First-principles data

- CaTi2O2N2 (space group R-3m): r2SCAN formation energy -2.5 eV per atom
- SrNi2P2 (space group I4/mmm), (001) surface, no spin: r2SCAN surface energy 0.9 J/m²
- K3Nd4InTe8 (space group R-3m), temperature: 500: r2SCAN+rVV10 lattice thermal conductivity along c at 500 K by the Boltzmann equation in r2SCAN 0.63 W/(m K)
- Li16O7 (space group Fm-3m, no. 225): r2SCAN magnetic moment 0.0 μB per atom
- BaCa8Pd (space group P-31m, no. 162): r2SCAN, from the optical spectrum plasma energy of the free electrons 2.46 eV
- O6Pd2Ti (space group P42/mnm, no. 136): r2SCAN magnetic moment 0.0 μB per atom
- As2SiZn (space group P-4m2, no. 115), temperature: 300: r2SCAN+rVV10 lattice thermal conductivity in its best direction at 300 K by the Boltzmann equation in r2SCAN 32.82 W/(m K), mean lattice thermal conductivity with one isotope of each element at 300 K by the Boltzmann equation in r2SCAN 31.36 W/(m K), share of the heat-carrying phonons' scattering that is by four-phonon collisions at 300 K by the Boltzmann equation in r2SCAN 10.6 %, free path beyond which half of the heat is carried at 300 K by the Boltzmann equation in r2SCAN 179.8 nm, lattice thermal conductivity along a at 300 K by the Boltzmann equation in r2SCAN 32.82 W/(m K), lattice thermal conductivity along b at 300 K by the Boltzmann equation in r2SCAN 32.82 W/(m K); vs measured: As2SiZn (I-42d): thermal conductivity = 0.14 W/(cm K) (300 K)
- ilmenite-type ZnGeO3 (space group R-3), temperature: 300, grain: 20: r2SCAN lattice thermal conductivity in its best direction at 300 K by the Boltzmann equation in r2SCAN 11.17 W/(m K), mean lattice thermal conductivity with one isotope of each element at 300 K by the Boltzmann equation in r2SCAN 10.06 W/(m K), share of the heat-carrying phonons' scattering that is by four-phonon collisions at 300 K by the Boltzmann equation in r2SCAN 10.7 %, free path beyond which half of the heat is carried at 300 K by the Boltzmann equation in r2SCAN 47.3 nm, lattice thermal conductivity along a at 300 K by the Boltzmann equation in r2SCAN 11.17 W/(m K), lattice thermal conductivity along b at 300 K by the Boltzmann equation in r2SCAN 11.17 W/(m K)